DFT results

Compound; Space group; Functional; Remark; Highest Γ-point phonon frequency [cm⁻¹]
In3PSb2; P3m1; GGA-PBEsol; without LO-TO splitting; 292
Y2TiMoO8; I-4; HSE; without LO-TO splitting; 918
ZnMg3S3Se; R3m; GGA-PBEsol; without LO-TO splitting; 389
Cs2K2BeBi2; R-3m; GGA-PBEsol; without LO-TO splitting; 658